Simulation summary

[r²SCAN+rVV10] BiMgSbO₆ (P4₂nm): rigidity modulus = 86 GPa, tensile modulus = 221 GPa
[r²SCAN] TaNiB (Cmcm): rigidity modulus = 165 GPa, tensile modulus = 412 GPa
[r²SCAN] LuNi₄ intermetallic (P3₁12): rigidity modulus = 71 GPa, tensile modulus = 187 GPa
[r²SCAN+rVV10] barium iron sulfide (Ba₂FeS₄) (P1̄): rigidity modulus = 19 GPa, tensile modulus = 50 GPa